DFT results

crystal & system & functional & remark & result \\
\hline
solid Gd(C9H15O2)3(phen) (C9H15O2 has SMILES CC(C)C(=O)C=C([O-])C(C)C) & hypothetical molecular crystal built by substitution into the Dy analogue's structure, P21/c, 4 f.u. per primitive cell & rev-vdW-DF2 & this method missed its lab check on differences between like compounds; this functional's sublimation energies depend on the pseudopotentials & sublimation energy excluding zero-point and thermal contributions 199.1 kJ mol⁻¹; ΔH$_{subl}$ at 298 K (est., static energy less 2RT) 194.2 kJ mol⁻¹; crystal dissociation energy into unrelaxed monomers 223.0 kJ mol⁻¹; monomer relaxation energy E(optimized) − E(crystal geometry) -23.8 kJ mol⁻¹ \\
sublimation 1/2 Ce2(OtBu)8(s) → CeC16H36O4(g) & P21/c molecular crystal with 2 formula units in the primitive unit cell & rev-vdW-DF2 & this method missed its lab check on differences between like compounds; this functional's sublimation energies depend on the pseudopotentials & sublimation energy excluding zero-point and thermal contributions 159.5 kJ mol⁻¹; enthalpy change on sublimation at 298 K 153.5 kJ mol⁻¹ \\
sublimation In2(C12H27O4Si)2(Me)4(s) → In2(C12H27O4Si)2(Me)4(g) (C12H27O4Si has SMILES CC(C)(C)O[Si]([O-])(OC(C)(C)C)OC(C)(C)C) & molecular crystal, space group Pnn2, 2 formula units per primitive cell, hypothetical packing copied from the Al analogue & r2SCAN+rVV10//rev-vdW-DF2 & the same calculation in rev-vdW-DF2 missed its lab check on differences between like compounds; the real compound may be bridged, and far less volatile & sublimation energy excluding zero-point and thermal contributions 163.4 kJ mol⁻¹; ΔH$_{subl}$ at 298 K (est., static energy less 2RT) 158.4 kJ mol⁻¹ \\
solid Co(C13H19N2)2 (C13H19N2 has SMILES CC(C)N=c1cccccc1[N-]C(C)C) & P-1 molecular crystal with 2 formula units in the primitive unit cell & rev-vdW-DF2 & this method missed its lab check on differences between like compounds; this functional's sublimation energies depend on the pseudopotentials & sublimation energy excluding zero-point and thermal contributions 161.3 kJ mol⁻¹; ΔH$_{subl}$ at 298 K (est., static energy less 2RT) 156.3 kJ mol⁻¹; crystal dissociation energy into unrelaxed monomers 169.9 kJ mol⁻¹; monomer relaxation energy E(optimized) − E(crystal geometry) -8.6 kJ mol⁻¹ \\
the sublimation 1/2 Li2(C10H18N3)2(s) → LiC10H18N3(g) (C10H18N3 has SMILES CN(C)Cc1ccc(CN(C)C)[n-]1) & molecular crystal, space group P21/c, 4 formula units per primitive cell & r2SCAN+rVV10//rev-vdW-DF2 & the same calculation in rev-vdW-DF2 missed its lab check on differences between like compounds & sublimation energy excluding zero-point and thermal contributions 203.2 kJ mol⁻¹; ΔH$_{subl}$ at 298 K (est., static energy less 2RT) 198.2 kJ mol⁻¹ \\
solid Al(C4H11N)(StBu)3 (C4H11N has SMILES CCN(C)C) & crystalline molecular solid, Pbca phase, Z = 8 per primitive cell & r2SCAN-D4//rev-vdW-DF2 & the same calculation in rev-vdW-DF2 missed its lab check on differences between like compounds & sublimation energy excluding zero-point and thermal contributions 125.1 kJ mol⁻¹; ΔH$_{subl}$ at 298 K (est., static energy less 2RT) 120.2 kJ mol⁻¹; D4 dispersion contribution to the static sublimation energy 84.4 kJ mol⁻¹ \\
solid Al(hfac)(Me)2 & molecular crystal, space group I41/a, 8 formula units per primitive cell, hypothetical packing copied from the In analogue, an ordered model of a disordered crystal & r2SCAN-D4//rev-vdW-DF2 & the same calculation in rev-vdW-DF2 missed its lab check on differences between like compounds & sublimation energy excluding zero-point and thermal contributions 61.6 kJ mol⁻¹; ΔH$_{subl}$ at 298 K (est., static energy less 2RT) 56.7 kJ mol⁻¹; D4 dispersion contribution to the static sublimation energy 40.7 kJ mol⁻¹ \\
solid Fe(C10H14N)2 (C10H14N has SMILES c1cc[c-](CN2CCCC2)c1) & molecular crystal, space group Pbcn, 4 formula units per primitive cell & r2SCAN-D4//rev-vdW-DF2 & the same calculation in rev-vdW-DF2 missed its lab check on differences between like compounds & sublimation energy excluding zero-point and thermal contributions 137.6 kJ mol⁻¹; ΔH$_{subl}$ at 298 K (est., static energy less 2RT) 132.6 kJ mol⁻¹; D4 dispersion contribution to the static sublimation energy 89.4 kJ mol⁻¹ \\
sublimation Ti2(hmds)2(C3H9NSi)2(NMe2)2(s) → Ti2(hmds)2(C3H9NSi)2(NMe2)2(g) (C3H9NSi has SMILES C[Si](C)(C)[N-2]) & C2/c molecular crystal with 2 formula units in the primitive unit cell & r2SCAN+rVV10//rev-vdW-DF2 & the same calculation in rev-vdW-DF2 missed its lab check on differences between like compounds & sublimation energy excluding zero-point and thermal contributions 180.8 kJ mol⁻¹; ΔH$_{subl}$ at 298 K (est., static energy less 2RT) 175.9 kJ mol⁻¹ \\
solid W(C5H8N2)(CO)5 (C5H8N2 has SMILES Cn1[c-][n+](C)cc1) & molecular crystal, space group Cc, 4 formula units per primitive cell, hypothetical packing copied from the Cr analogue & r2SCAN-D4//rev-vdW-DF2 & the same calculation in rev-vdW-DF2 missed its lab check on differences between like compounds & sublimation energy excluding zero-point and thermal contributions 111.0 kJ mol⁻¹; enthalpy change on sublimation at 298 K 105.7 kJ mol⁻¹; D4 dispersion contribution to the static sublimation energy 61.6 kJ mol⁻¹ \\
solid Ru(C8H10)(acac)2 (C8H10 has SMILES C1=CC2C=CC1CC2) & molecular P21 phase with a 8-formula-unit primitive cell & r2SCAN+rVV10//rev-vdW-DF2 & the same calculation in rev-vdW-DF2 missed its lab check on differences between like compounds & sublimation energy excluding zero-point and thermal contributions 133.7 kJ mol⁻¹; ΔH$_{subl}$ at 298 K (est., static energy less 2RT) 128.7 kJ mol⁻¹ \\
solid Re(C5HMe4)O3 (C5HMe4 has SMILES Cc1c(C)c(C)[cH-]c1C) & molecular crystal, space group P21/c & rev-vdW-DF2 & this method missed its lab check on differences between like compounds; this functional's sublimation energies depend on the pseudopotentials & sublimation energy excluding zero-point and thermal contributions 126.1 kJ mol⁻¹; enthalpy change on sublimation at 298 K 120.4 kJ mol⁻¹; crystal dissociation energy into unrelaxed monomers 130.3 kJ mol⁻¹; monomer relaxation energy E(optimized) − E(crystal geometry) -4.2 kJ mol⁻¹ \\
solid Fe(C16H23Si)2 (C16H23Si has SMILES CC(C)(C)c1c[c-]([Si](C)(C)C)c2ccccc12) & molecular crystal, space group P21/c, 4 formula units per primitive cell, an ordered model of a disordered crystal & r2SCAN-D4//rev-vdW-DF2 & the same calculation in rev-vdW-DF2 missed its lab check on differences between like compounds & sublimation energy excluding zero-point and thermal contributions 137.3 kJ mol⁻¹; ΔH$_{subl}$ at 298 K (est., static energy less 2RT) 132.4 kJ mol⁻¹; D4 dispersion contribution to the static sublimation energy 103.9 kJ mol⁻¹ \\
solid Sn(C16H36N3O)2 (C16H36N3O has SMILES CC(C)(C)NCC([O-])(CNC(C)(C)C)CNC(C)(C)C) & P21/c molecular crystal with 4 formula units in the primitive unit cell & r2SCAN+rVV10//rev-vdW-DF2 & the same calculation in rev-vdW-DF2 missed its lab check on differences between like compounds & sublimation energy excluding zero-point and thermal contributions 178.3 kJ mol⁻¹; ΔH$_{subl}$ at 298 K (est., static energy less 2RT) 173.4 kJ mol⁻¹ \\
solid Tb(C5Me5)2(allyl) & I-4 molecular crystal with 4 formula units in the primitive unit cell & r2SCAN-D4//rev-vdW-DF2 & the same calculation in rev-vdW-DF2 missed its lab check on differences between like compounds & sublimation energy excluding zero-point and thermal contributions 113.8 kJ mol⁻¹; ΔH$_{subl}$ at 298 K (est., static energy less 2RT) 108.8 kJ mol⁻¹; D4 dispersion contribution to the static sublimation energy 76.0 kJ mol⁻¹ \\
solid Lu(C11H24N3)(C5H5)2 (C11H24N3 has SMILES CC(C)[N-]C(=NC(C)(C)C)NC(C)C) & molecular crystal, space group Pbca, 8 formula units per primitive cell, hypothetical packing copied from the Yb analogue & PBE0-D4//rev-vdW-DF2 & the same calculation in rev-vdW-DF2 missed its lab check on differences between like compounds & sublimation energy excluding zero-point and thermal contributions 114.6 kJ mol⁻¹; ΔH$_{subl}$ at 298 K (est., static energy less 2RT) 109.7 kJ mol⁻¹; D4 dispersion contribution to the static sublimation energy 125.6 kJ mol⁻¹ \\